DFT results

Task: estimate the r²SCAN with HSE06 band edges result for Zr on Sc's site in Y3ScO6 (Cmc21).
Answer: unpaired-spin count for q = +1 0.00, unpaired-spin count for q = 0 1 and unpaired-spin count for q = -1 2